DFT-r2SCAN predicts that the Mo_Ru-O_i pair in elemental ruthenium (Ru) (space group P63/mmc) (supercell of 96 sites, pair distance 3.12 Å, 2 shared host neighbours, O with 4 neighbouring Ru) has a change in the relaxation volume on pairing of -0.1 Å³, a largest displacement of a host atom of 0.38 Å, a Bader charge of Mo of 0.80 e, a shortest Mo-Ru distance of 2.62 Å, a displacement of Mo off the lattice site of 0.03 Å and a Bader charge of O of -0.96 e.
DFT-PBEsol gives Nb self-diffusion along the Σ5 (210)[001] symmetric tilt grain boundary in bcc Nb (remark: the same calculation in r2SCAN missed its lab check) a formation energy of the Nb vacancy of 1.08 eV and a formation energy of the Nb self-interstitial of 0.79 eV.
RPBE//rev-vdW-DF2 predicts that tmm adsorbed on Al-terminated Ni2Al3(10-11) (tmm: trimethylenemethane) (remark: the same calculation in rev-vdW-DF2 missed its lab check) has a formation energy (against CH4(g) and H2(g)) of 3.24 eV.
RPBE//r2SCAN+rVV10 gives the etch step H(g) → H (on its neighbour O), with none of the surface's bonds parted, though O-Si is stretched to 2.3 Å (the first reaction of H• near the Si-O back bond of (*O)2(*S)SiF; S in place of one of the site's O neighbours) on α-cristobalite SiO2(101) with 4.9 single silanols per nm² (1.63 nm² cell) (remark: not checked against measurements) an adsorption energy before reaction (negative if bound) of 0.05 eV and a reaction energy (from the separated reactants to the product) of 0.83 eV.
r2SCAN+rVV10 gives the ligand transfer F* + Ga(CH3)3 → CH3* + GaF(CH3)2, which hands CH3 to a top In atom (originally bonded to 6 F) on InF3(01-12) facet (1.17 nm² surface cell) (remark: this method missed its lab check on barriers; a higher saddle may lie on the way; the barrier may be largely the molecule's release from another site; the saddle may be that of another motion) a transition-state energy (relative to the separated reactants) of -0.57 eV and a reverse barrier (from the adsorbed products) of 0.74 eV.
ωB97X-D3(BJ) gives the gas-phase protolysis TaF3I2 + HI → TaF2I3 + HF a reaction entropy at 298 K and 1 bar of -16.7 J/(mol K) and a zero-point contribution to the reaction enthalpy of 6.0 kJ/mol.
DFT-HSE06 predicts that Si on Hf's site next to W on Hf's site in monoclinic HfO2 (space group P21/c) (net spin 2 μB at charge 0 and 1 μB at charge -1, in a metastable form at charge -1) has a mass-weighted displacement ΔQ between the charge states (0/-1) of 3.75 amu^½ Å and a largest displacement of an atom between the charge states (0/-1) of 0.19 Å.
DFT-HSE06 gives a magnesium–phosphorus defect pair (Mg(Si)–P(Si)) in β-trisilicon tetranitride (space group P63/m) (charge +1, spin 1, about C1 symmetry, nucleus: P with 4 N at 1.57 to 1.69 Å, part of the defect, 3.58 Å from the atom with the most spin) a net spin on the atom (in its Voronoi cell) of 0.001 electrons, a net p spin on the atom (in its PAW sphere) of -0.001 electrons and a net d spin on the atom (in its PAW sphere) of 0.001 electrons.
LAK on r2SCAN geometries gives an O atom (bonded to 2 In and 1 Ga; 3.19 Å from the defect) at an O vacancy holding two H (charge +2; as one H on metal and a hydroxyl; the missing O was bonded to 3 In and 1 Zn; nearest metals In at 2.1 Å, In at 2.2 Å, Zn at 2.7 Å, In at 2.7 Å and Zn at 2.9 Å) in amorphous In-Ga-Zn-O (In:Ga:Zn = 3:1:1) (remark: such values missed their lab check; a learned potential made the glass) a quadrupole coupling C_Q of ¹⁷O of 5.06 MHz.
DFT-r2SCAN gives a Ga atom (bonded to 4 O; 3.06 Å from the defect) at interstitial H (charge -1; as a hydroxyl; nearest metals Ga at 2.6 Å, In at 2.7 Å, In at 2.9 Å, In at 2.9 Å and Ga at 2.9 Å) in a-In-Ga-O (cation ratio In:Ga = 1:1) (remark: not checked against measurements; a learned potential made the glass; metals trap two of the electrons, and in HSE06 such forms are almost never as stable as charge +1; without the cell's charged background, about 0.2 eV higher per unit of positive charge; with the core hole its sign may differ) an initial-state Ga 1s binding-energy shift (relative to its element's mean in the defect-free film) of 0.29 eV and an initial-state Ga 1s binding-energy shift (relative to the same atom without the defect) of 0.16 eV.
r2SCAN-D4/SMD//B3LYP-D4 gives the F⁻-mediated oxidation of the Si-Si linkage of cluster SiH2F-SiH3 (silicon model) by H2O2 in H2O (stepwise oxidation mechanism, with 3 additional explicit waters, etchant as a preformed complex at 1 M) (remark: this method missed its lab check; the change with temperature is unreliable) a log10 of the Eyring rate per bond in s⁻¹ (80 °C, 1 mol/L of preassociated etchant) of 6.1.
DFT-r2SCAN gives B bound to the C vacancy in hafnium(IV) carbide (HfC) (space group Fm-3m) (B uptake from B2H6 with H2 evolution, at a site bordered by 6 Hf, counting the cost of creating the vacancy by moving one C to its elemental phase) (remark: not checked against measurements) a solution energy (without zero-point energy) of 1.61 eV and a solution energy (with zero-point energy) of 1.28 eV.
rev-vdW-DF2 predicts that substitutional Rh at the Si site 3.3 Å below the Ni/Si-terminated NiSi(010) surface (axis convention b < a < c) has a height of Rh above the clean surface's top atoms of -2.96 Å, a displacement of Rh from the lattice site of 0.63 Å, a distance from Rh to the nearest Si of 2.37 Å, a distance from Rh to the nearest Ni of 2.55 Å, a Bader charge of Rh of -0.54 e and a largest displacement of a host atom of 0.92 Å.
optB88-vdW//rev-vdW-DF2 predicts that *Ni(CH2CHCH2)2 + *O → *Ni(CH2CHCH2) + *CH2CHCH2O on Ni(111) (remark: the same calculation in rev-vdW-DF2 missed its lab check; the saddle is only one stage's, and another may be higher; DFT didn't follow the whole path) has an activation barrier from the separately adsorbed reactants of 1.17 eV.
r2SCAN molecular dynamics predicts that one impact of a neutral 15 eV Ar atom on bare amorphous Al2O3 (incident along the normal, aimed at a point 0.1 Å from the middle of the widest gap between the top atoms, on a line that passes 0.60 Å from O 1.6 Å below the top and 1.78 Å from Al 1.7 Å below the top, slab at 0 K, depths below the host's highest atom, negative above it) (remark: one trajectory, not a mean; a learned potential made the glass) has a gain in potential energy (at 110.6 fs) of 7.93 eV, a gain in potential energy (at 131.6 fs) of 7.11 eV, a gain in potential energy (at 149.6 fs) of 6.19 eV, a gain in potential energy (at 167.6 fs) of 5.43 eV, a gain in potential energy (at 185.6 fs) of 4.81 eV and a gain in potential energy (at 227.6 fs) of 4.34 eV.
DFT-r2SCAN predicts that an In atom (with a share of the trapped electrons; neighbours O at 2.08, 2.09, 2.13 and 2.33 Å; nearest metal In at 2.89 Å; 1.95 Å from the defect) at an O vacancy with one H 3.3 Å away (charge -1; as H on metal; the missing O was bonded to 3 In and 1 Zn; the metals nearest to the vacant site are In at 1.8 Å, In at 1.9 Å, In at 2.0 Å, In at 3.4 Å and In at 3.5 Å) in a-In-Zn-O (cation ratio In:Zn = 2:1) (remark: such values missed their lab check, which had only other elements; a learned potential made the glass; metals trap two of the electrons, and in HSE06 such forms are almost never as stable as charge +1) has a quadrupole coupling C_Q of ¹¹⁵In of 118 MHz and a field-gradient asymmetry η of 0.71.
DFT-r2SCAN gives cubic ZnS:I (F-43m) with I_S on 3.12% of S sites, 8.0×10²⁰ cm⁻³ (neutral dopants in a periodic supercell, undoped r2SCAN lattice parameters, without SOC) (remark: not checked against measurements) a Fermi level above the conduction band edge (undoped host with as many electrons in rigid bands) of 1.010 eV and a density of states at the Fermi level (undoped host with as many electrons in rigid bands) of 2.2e+21 per eV per cm³.
optB88-vdW//rev-vdW-DF2 predicts that Si3H8(a) → SiH3SiH2SiH2(a) + H(a) on Si-terminated Mo3Si(110) predosed to a coverage of 17.0 O atoms/nm² (surface cell area 1.35 nm²) (remark: the same calculation in rev-vdW-DF2 missed its lab check on clean surfaces' barriers; the layer has a lower arrangement that the search missed; the surface itself rearranges; counts from the reactant's rearranged layer; the top may be too high, as its layer is in a higher form than the reactant's; the search may have missed a lower arrangement of the layer; may include a further rebuilding of the surface; a lower path, on which other bonds change too, may exist) has an energy of the transition state relative to the gas-phase reactant of 0.42 eV.
TASK on r2SCAN+rVV10 geometries predicts that a shorted capacitor of polar (Pca21) Hf0.5Zr0.5O2 (001) between Ti-ended TiN(111) electrodes (8 cation planes thick, ordered alloy, rock-salt TiN strained to fit the film, single domain, polarization counted from cubic fluorite, with Al in place of all the outermost cations and 1/2 O removed for each outermost cation at its top interface, polarized toward the top interface) (remark: not checked against measurements; an interface reacted; the reference film became distorted at an interface) has a shift of the top interface's electron barrier from the stoichiometric interface's of 0.15 eV.
optB88-vdW//rev-vdW-DF2 gives the reaction Al(N(CH3)2)Cl2* → Al(N(CH3)2)Cl* + Cl* on Al/Cu-terminated θ-CuAl2(101) (remark: the same calculation in rev-vdW-DF2 missed its lab check) an activation barrier from the adsorbed reactant of 0.45 eV and an energy of the transition state relative to the gas-phase reactant of -1.75 eV.
LAK ΔSCF on r2SCAN geometries gives an O atom (neighbours Ga at 1.83 Å (which has 4 O), In at 2.08 Å (5 O), In at 2.23 Å (6 O); 2.41 Å from the defect) at an O vacancy holding one H (charge -1; as H on metal; the missing O was bonded to 2 In and 2 Ga; nearest metals Ga at 1.7 Å, Ga at 1.9 Å, In at 2.9 Å, In at 3.4 Å and In at 3.4 Å) in amorphous In-Ga-Zn oxide (In:Ga:Zn = 3:2:1) (remark: not checked against measurements; a learned potential made the glass; it may ionize in a larger cell; metals trap two of the electrons, and in HSE06 such forms are almost never as stable as charge +1; includes a lasting rearrangement of the glass; without the cell's charged background, about 0.2 eV higher per unit of positive charge) a core-level O 1s binding-energy shift (relative to its element's mean in the defect-free film) of 0.51 eV.
DFT-PBEsol gives H grain-boundary diffusion in the Σ = 11 (113)[1-10] symmetric tilt GB of FCC Au (remark: the same calculation in r2SCAN missed its lab check) a segregation energy from its most stable site in bulk Au (negative if bound) of -0.23 eV.
r2SCAN+rVV10 gives the ligand transfer F* + B(CH3)3 → CH3* + BF(CH3)2, which hands CH3 to the added Al atom (originally bonded to 5 F) on α-AlF3 (01-12) surface with one additional AlF3 unit on it (1.92 nm² surface cell) (remark: the product has a lower form) a length of the new C-Al bond in the product of 1.91 Å.
DFT-HSE06 predicts that a substitutional hafnium impurity at the lanthanum site in hexagonal lanthanum sesquioxide (space group P-3m1) (spin magnetic moments of 0 and 1 μB in charge states +1 and 0, respectively, metastable in charge state +1) (remark: a lower state was found; one charge is never the lowest (negative U)) has a transition level above valence band (+1/0) of 4.79 eV and a transition level below conduction band (+1/0) of 0.45 eV.